First-principles data

Task: estimate the PBEsol on HSE06 geometries result for hafnium-site tantalum complexed with hafnium-site magnesium in HfO2 (hafnium oxide) (Pca2_1) (charge 0, spin 1/2, about C1 symmetry) (remark: this charge is never the stable one; the electron may be partly the host's own).
Answer: net spin on all the Hf atoms -0.02 electrons, net spin on all the Mg atoms 0.00 electrons, net spin on all the O atoms 1.03 electrons and net spin on all the Ta atoms 0.00 electrons